Calculated properties

compound	symmetry	system	theory	remark	result	measured
Ag2TaNbO6	R3	+4.5% biaxial strain in the (0001) plane	DFT-PBEsol	doubtful	orientationally averaged effective hole mass (harmonic average) 2.397 m_0	-
Zn₄SnS₅	R3m, #160	-	DFT-PBE	-	orientationally averaged effective hole mass (harmonic average) 1.011 m_0	-
Sc3Al2InN6	C2/m	-	DFT-PBEsol	-	orientationally averaged effective hole mass (harmonic average) 0.293 m_0; isotropic shear modulus μ (Hill approximation) 150.0 GPa; polycrystalline Young's modulus (Hill) 364.0 GPa	-
Mg2SSe	R-3m	+2.4% biaxial strain in the (11-20) plane	DFT-PBE	-	orientationally averaged effective hole mass (harmonic average) 0.397 m_0	-
In2O3	Pbcn	-3.6% uniaxial strain along [001], other dimensions held	DFT-PBEsol	-	orientationally averaged effective hole mass (harmonic average) 2.097 m_0; E(ε) − E(0) 15.17 meV per atom; uniaxial stress σ (positive in tension) -10.68 GPa	-
CuSbTe2	Pnma	-	RPBE+D3	doubtful: the gap is so narrow that the bands may be inverted	orientationally averaged effective hole mass (harmonic average) 0.432 m_0	-
PbK₄I₆	Pbam, #55	-	DFT-PBE	doubtful	orientationally averaged effective hole mass (harmonic average) 2.671 m_0	-
TiHfSr₂O₆	I4/m, #87	(001) in-plane biaxial strain of +3.6%	DFT-PBE	doubtful	orientationally averaged effective hole mass (harmonic average) 1.673 m_0	-
wurtzite SiC	-	[11̄00], [0001] shear strain component = +2.25%	BLYP	-	orientationally averaged effective hole mass (harmonic average) 0.643 m_0; E(ε) − E(0) 2.646 meV per atom; shearing stress 3.424 GPa	unstrained SiC (4H, P63mc): hole mass 1 m_e (density-of-states)
HfZrS3Se	P3m1	-	GLLB-SC	-	orientationally averaged effective hole mass (harmonic average) 0.367 m_0	-
InGaAl2O6	Cm	-2% uniaxial strain along [100]	DFT-PBE	doubtful	orientationally averaged effective hole mass (harmonic average) 0.901 m_0	-
MgPbSeTe	P3m1, #156	-	PW91	-	orientationally averaged effective hole mass (harmonic average) 0.501 m_0	-
ordered Ge₀.₂₅Si₀.₇₅O₂	P2/m, #10	+2% biaxial strain parallel to (001), zero out-of-plane strain	DFT (LDA)	-	orientationally averaged effective hole mass (harmonic average) 1.303 m_0	-
Ag₅PS₄Cl₂	Amm2, #38	-	LAK	-	orientationally averaged effective hole mass (harmonic average) 1.297 m_0	-
Al₃PAs₂	I4̄m2, #119	-	DFT-PBE	-	orientationally averaged effective hole mass (harmonic average) 0.267 m_0; isotropic shear modulus μ (Hill approximation) 42.19 GPa; polycrystalline Young's modulus (Hill) 105.9 GPa; C11 136.8 GPa; C12 27.60 GPa	-
TaLuO₄	P4̄m2, #115	-	DFT-PBE	-	orientationally averaged effective hole mass (harmonic average) 1.422 m_0	-